[PBEsol+D3] Cd3HgS2Se2 [Amm2] (remark: doubtful: it includes the strain energy of another functional's geometry): mixing enthalpy with respect to Amm2 Cd3HgS4 and Amm2 Cd3HgSe4 = 5.256 meV/atom